At the r2SCAN and r2SCAN+rVV10 level, Ag2IF·H2O in P2_1 shows a highest longitudinal-optic (LO) polar mode frequency of 3229 cm⁻¹.
At the r2SCAN and HSE06 level, CsPd2F5 in Imma shows a highest longitudinal-optic (LO) polar mode frequency of 570 cm⁻¹.
At the r2SCAN and r2SCAN+rVV10 level, RbAuTe in Pmma shows a highest longitudinal-optic (LO) polar mode frequency of 207 cm⁻¹.
According to r2SCAN+U and HSE06, Ba3Mn2ZrO9 in P6_3/mmc has a highest longitudinal-optic (LO) polar mode frequency of 736 cm⁻¹.
According to r²SCAN, Tb3ONSe2 in C2/m has a highest longitudinal-optic (LO) polar mode frequency of 672 cm⁻¹.
According to r²SCAN, Na4RuH6 in R-3c has a highest longitudinal-optic (LO) polar mode frequency of 1441 cm⁻¹.
According to r²SCAN, Pr2Ta2O7Cl2 in C2/m has a highest longitudinal-optic (LO) polar mode frequency of 902 cm⁻¹.
According to r²SCAN, sodium cyanate (NaOCN) in R3m has a highest longitudinal-optic (LO) polar mode frequency of 2342 cm⁻¹.
At the r2SCAN+U and HSE06 level, MgMnF6 in R-3 shows a highest longitudinal-optic (LO) polar mode frequency of 743 cm⁻¹.
According to r²SCAN, CaAsS3 in P2_1/c has a highest longitudinal-optic (LO) polar mode frequency of 461 cm⁻¹.
According to r2SCAN and HSE06, copper selenate (CuSeO4) in Pnma has a highest longitudinal-optic (LO) polar mode frequency of 962 cm⁻¹.
According to r2SCAN and r2SCAN+rVV10, Ag2GaAlTe4 in I-4 has a highest longitudinal-optic (LO) polar mode frequency of 316 cm⁻¹.
At the r²SCAN level, aluminum vanadate (AlVO4) in P-1 shows a highest longitudinal-optic (LO) polar mode frequency of 1084 cm⁻¹.
According to r²SCAN, potassium neodymium tungstate (KNdW2O8) in C2/m has a highest longitudinal-optic (LO) polar mode frequency of 954 cm⁻¹.
At the r2SCAN and r2SCAN+rVV10 level, Ba2ZnSb2 in Ibam shows a highest longitudinal-optic (LO) polar mode frequency of 166 cm⁻¹.
According to PBEsol+U, Cu2MgMn3O8 in P4_332 has a highest longitudinal-optic (LO) polar mode frequency of 628 cm⁻¹.